When an O atom (bonded to 2 In and 2 Zn; 3.66 Å from the defect) at an O vacancy holding one H (charge -1; as H on metal; the missing O was bonded to 2 In and 1 Zn; nearest metals In at 1.4 Å, In at 2.4 Å, Zn at 2.6 Å, Ga at 3.1 Å and In at 3.7 Å) in reduced-density amorphous InGaZnO$_{4}$ (ρ = 4.75 g cm⁻³) is calculated with LAK on r²SCAN geometries (remark: such values missed their lab check; a learned potential made the glass; metals trap two of the electrons, and in HSE06 such forms are almost never as stable as charge +1), the ¹⁷O NMR quadrupolar coupling parameter C_Q is 2.24 MHz.